Simulation summary

Ta-Co-Al compound Ta4CoAl [P4/mcc, no. 124], (1 0 1) surface, 7.8 Å thin film
functional: HSE06 hybrid DFT
computed band gap: 0.00 eV

magnesium titanium oxide MgTi3O6, (11-20)-oriented film, ~8 Å thick, indexed on the ordered crystal's axes, outermost O replaced by Se
functional: HSE06 hybrid DFT
computed band gap: 0.88 eV